- AlN(0001), with three F for every four top Al atoms, surface Al atom (bonded to F and 3 N; 1.7 Å below the surface's top heavy atom; one of 3 alike): PBEsol ΔSCF on r2SCAN+rVV10 geometries (remark: its lab check passed, but had no case like this; the slab has an unscreened polarization field; the slab's own field lowers the top's lines by roughly 0.55 eV against the substrate's) Al 2p3/2 CLS relative to the substrate component 0.01 eV